Computed values

* In3Ga2AlP6 in P1, Hg substituting for In (site 1 of 2), 1 in 9: PBEsol lattice parameter a 5.620 Å, b lattice parameter 6.954 Å, lattice parameter c 8.018 Å, average nearest-neighbor distance at the 4-coordinate dopant site 2.509 Å, relative change in mean atomic volume -0.283 %
* Mg2MnSe3 in No. 12, Sb-for-Se substitution (Sb_Se) (site 2 of 2), 1 in 18: PBEsol lattice parameter a 6.631 Å, b lattice parameter 11.51 Å, lattice parameter c 3.850 Å, average nearest-neighbor distance at the 6-coordinate dopant site 2.784 Å, relative change in mean atomic volume 0.938 %
* C4Si2Ta3Ti3 in No. 156, Hf-for-Ta substitution (Hf_Ta) (site 3 of 3), 1 in 12: PBE lattice parameter a 3.131 Å, lattice parameter c 17.83 Å, average nearest-neighbor distance at the 6-coordinate dopant site 2.273 Å, relative change in mean atomic volume 0.481 %
* Ag3Au in No. 194, Ga-for-Au substitution (Ga_Au), 1 in 6: PBEsol lattice parameter a 5.710 Å, lattice parameter c 4.721 Å, average nearest-neighbor distance at the 12-coordinate dopant site 2.853 Å, relative change in mean atomic volume -0.299 %